hydroxylated α-cristobalite SiO₂(101) (single silanols, 4.9 OH/nm²), surface O atom (bonded to H and Si, and to Ni of the adsorbate; donating an H bond to O; 0.1 Å below the adsorbate-free surface's top heavy atom) beside the adsorbed product of the step O-Ni(acac)* + N2H4 → O-Ni(NHNH2)* + Hacac (earlier: Ni(acac)2 binds at O-H and loses acac as Hacac), coverage 0.61 per nm² by r²SCAN+rVV10 (remark: the product may have lower forms) → bond length O-H 0.97 Å, bond length O-Si 1.67 Å, bond length O-Ni (to the adsorbate) 1.99 Å, hydrogen-bond length from H to its acceptor (donated to O) 2.26 Å